Computed values

PBEsol predicts that tetragonal Ga2V6C [#139] has an energy of formation of -0.31 eV/atom.

SCAN predicts that tetragonal Cu2AgPS4 [#121] (remark: doubtful: it includes the strain energy of another functional's geometry) has an energy of formation of -0.35 eV/atom.

HSE06 predicts that trigonal AlIn3NAs3 [#156] has an energy of formation of -0.14 eV/atom.

HSE06 predicts that tetragonal YLaAg2S4 [#119] has an energy of formation of -1.51 eV/atom.

r²SCAN-L gives trigonal AlZnNi4Ti2 [#164] an energy of formation of -0.44 eV/atom.

PBEsol predicts that orthorhombic Ni3Co3PdMn [#38] has an energy of formation of 0.06 eV/atom.

PET-OMat-S (machine-learned potential) predicts that tetragonal ZnCuYGe2 [#107] has an energy of formation of -0.36 eV/atom.

r2SCAN predicts that trigonal ordered Zr0.75Ti0.25Bi [#156] has an energy of formation of -0.33 eV/atom.

r2SCAN predicts that Au4Ni2Li3 [C2/m] (remark: doubtful: it includes the strain energy of another functional's geometry) has an energy of formation of -0.22 eV/atom.

vdW-DF-cx gives monoclinic MoTa4Se10 [#8] (remark: doubtful: it includes the strain energy of another functional's geometry) an energy of formation of -0.80 eV/atom.

LDA gives hexagonal ordered LuTe0.5S0.5 [#194] an energy of formation of -1.71 eV/atom.

r²SCAN-L gives orthorhombic RhLaSi2 [#63] (remark: doubtful: it includes the strain energy of another functional's geometry) an energy of formation of -0.90 eV/atom.

r2SCAN gives RbAgC2 [P42/mmc] an energy of formation of 0.27 eV/atom.

LDA predicts that Cu4Ca2SiGeS8 [Amm2] (remark: doubtful: it includes the strain energy of another functional's geometry) has an energy of formation of -0.96 eV/atom.

LDA predicts that monoclinic Sn2Cd2PSb3 [#5] (remark: doubtful: it includes the strain energy of another functional's geometry) has an energy of formation of 0.05 eV/atom.

AM05 predicts that tetragonal Sn2CuMgSb4 [#82] (remark: doubtful: it includes the strain energy of another functional's geometry) has an energy of formation of 0.02 eV/atom.

SCAN+rVV10 predicts that monoclinic ZrHfAg2Y2S8 [#12] has an energy of formation of -1.71 eV/atom.

r2SCAN predicts that Cd2SnGeP2Bi2 [C2] has an energy of formation of 0.03 eV/atom.

PBEsol gives tetragonal ordered Sn0.75Si0.25 [#122] an energy of formation of 0.11 eV/atom.

PBEsol predicts that monoclinic TiBa2O2S2 [#11] has an energy of formation of -2.54 eV/atom.

PBEsol predicts that trigonal La2UO6 [#164] has an energy of formation of -3.39 eV/atom.

PBEsol predicts that zircon-type LuAsO4 has an energy of formation of -2.42 eV/atom.

HSE06 gives ScPt2Zn [Fm-3m] an energy of formation of -1.07 eV/atom.

rSCAN gives cubic CrAs2 [#205] (remark: doubtful: it includes the strain energy of another functional's geometry) an energy of formation of -0.07 eV/atom.